According to hybrid DFT (HSE06), a substitutional N impurity at the O site paired with a substitutional Mg impurity at the In site (N_O–Mg_In) in bixbyite indium oxide (charge +2, spin 1, on the In site with 6 O at a mean 2.19 Å, about C1 symmetry, nucleus: In with 5 O at 2.10 to 2.17 Å, 3.47 Å from the atom with the most spin) has a C_Q(¹¹⁵In) of 244 MHz, a η of 0.22, a Voronoi spin population of the atom of 0.006 electrons, a p-projected spin magnetization within the atom's PAW sphere of 0.002 electrons and an integrated d spin density inside the atomic PAW sphere of 0.002 electrons.